surface reaction Al(CH3)3Cl_ads → Al(CH3)2Cl_ads + CH3_ads over Mo(321)
functional: RPBE//rev-vdW-DF2
remark: this method puts whole depositions too far uphill
ΔrE for separately adsorbed species: -1.39 eV

NH3* + O* → NH2* + OH* on Rh(111) (9.9 O/nm² precoverage), 1.01 nm² cell
functional: RPBE//rev-vdW-DF2
remark: not checked against measurements; the layer rearranges into a higher form than its reference, and a lower one may exist; the search may have missed a lower arrangement of the layer
ΔrE for separately adsorbed species: 0.91 eV

surface reaction COH_ads → OH_ads + C_ads at the Al-terminated (100) surface of NiAl
functional: RPBE//rev-vdW-DF2
remark: not checked against measurements
ΔrE for separately adsorbed species: -2.30 eV

clean (110) surface of InP, etch step (*P)2(*PH)InCl → the surface without it + InCl(g) (InCl leaving; once the site has reacted with 1 HCl), 1.47 nm² cell
functional: ωB97M-V//r2SCAN+rVV10
remark: not checked against measurements
ΔE_rxn (to separated products): 3.08 eV

reaction Hf(HN(CH3)2)(N(CH3)2)2Cp(NH)* → Hf(N(CH3)2)2Cp(NH)* + HN(CH3)2* on Hf/N-terminated HfN(100)
functional: optB88-vdW//rev-vdW-DF2
remark: this method puts whole depositions too far uphill
ΔrE for separately adsorbed species: -0.70 eV

clean Ge(100)-p(2×2) with buckled dimers, reaction AlMe3 → AlMe2* + Me* (dissociative adsorption), 1.28 nm² cell
functional: HSE06-D3(BJ)//r2SCAN+rVV10
remark: not checked against measurements
energy change on going from the separated reactants to the product: -1.94 eV
E(product, best site found) − E(separated reactants): -2.07 eV

CH3OH* → CH2OH* + H* on Ir(111) already carrying 7.8 × 10¹⁴ Cl adatoms/cm², 1.03 nm² cell
functional: RPBE//rev-vdW-DF2
remark: not checked against measurements; the layer rearranges into a higher form than its reference, and a lower one may exist; the search may have missed a lower arrangement of the layer
ΔrE for separately adsorbed species: 0.75 eV

the reaction Ni(acac)2* + O* → Ni(acac)* + CH3C(O)2CHC(CH3)O* on Ni(111), acac: acetylacetonate
functional: RPBE//rev-vdW-DF2
remark: this method puts whole depositions too far uphill
ΔrE for separately adsorbed species: 0.10 eV

Si2H6* dissociation into SiH3SiH2* and H* on the Si-terminated (112) surface of tetragonal WSi2 with 8.0 preadsorbed Cl atoms per nm², 1.24 nm² cell
functional: r2SCAN+rVV10//rev-vdW-DF2
remark: not checked against measurements; the surface itself rearranges; the layer rearranges into a lower form than its reference; the layer rearranges into a higher form than its reference, and a lower one may exist; the layer has a lower arrangement that the search missed; may include a further rebuilding of the surface
ΔrE for separately adsorbed species: 0.36 eV

α-cristobalite SiO2(101) with 4.9 NH2 per nm², etch step (*O)3SiF + HF(g) + H2O(g) → (*O)2SiF2 + *OH + H2O(g) (HF breaking the Si-O back bond, with H2O as the proton's relay), 1.63 nm² cell
functional: HSE06-D3(BJ)//r2SCAN+rVV10
remark: not checked against measurements; the surface is metastable, as it has a lower form
relative energy of the separated products (separated reactants = 0): 0.17 eV
E(separated products) − E(separated reactants) at the best site found: -0.37 eV
ΔE (separated reactants → adsorbed products): -0.29 eV

elementary step *AlH2(Me-amd) → *AlH2 + *Me-amd on the Al/Ru termination of RuAl(110), Me-amd: N,N'-dimethylacetamidinate
functional: optB88-vdW//rev-vdW-DF2
remark: this method puts whole depositions too far uphill
ΔrE for separately adsorbed species: 0.85 eV

otherwise H-passivated Si(001)-2×1 surface, reaction In(CH3)3(g) → In(CH3)2* + CH3* (dissociative adsorption) at neighbouring atoms of two dimers in one row (bare Si and bare Si), 2.36 nm² cell
functional: RPBE//r2SCAN+rVV10
remark: not checked against measurements
energy change on going from the separated reactants to the product: -2.48 eV

Ge-terminated Si(001)-(2×1), clean apart from the reaction site, with Ge as the top atomic layer, reaction SiH2Cl* → SiH2* + Cl* (decomposition of an adsorbed fragment; the group's Cl moves to a surface Ge atom that is three or more bonds from its site, and its Si atom bonds to a surface Ge atom that is two bonds from its site) at the two atoms of one dimer (Ge-SiH2Cl and Ge-Cl), 2.36 nm² cell
functional: RPBE//r2SCAN+rVV10
remark: not checked against measurements; the reference surface relaxed to a lower form
net energy change on reaction, ΔE: 0.55 eV
ΔEr to the product at the lowest-energy site found: 0.14 eV

Si28B6P4O75 glass (a borophosphosilicate with Si, B and P in the atomic proportions 14:3:2), reaction Si-O + HCl → Si-Cl + H-O of one molecule with one Si-O bond, at one 1.61 Å bond picked as typical, with the attacked Si bonded to 4 O, and the leaving O to 2 Si at an angle of 147° to the bond
functional: r2SCAN on r2SCAN+rVV10 geometries
remark: the same calculation in r2SCAN+rVV10 missed its lab check on reaction energies; the glass is a bond-switching model
reaction energy relative to the gas-phase molecule and the pristine glass (negative = exothermic): 1.49 eV

reaction Ti(CH3)2(NH3)Cp2* → Ti(CH3)2Cp2* + NH3* on N/Ti-terminated TiN(100)
functional: rev-vdW-DF2
remark: this method puts whole depositions too far uphill
ΔrE for separately adsorbed species: -0.83 eV

the reaction SiF3* → SiF2* + F* on Mo/Si-terminated tetragonal MoSi2(110)
functional: rev-vdW-DF2
remark: not checked against measurements
ΔrE for separately adsorbed species: 0.62 eV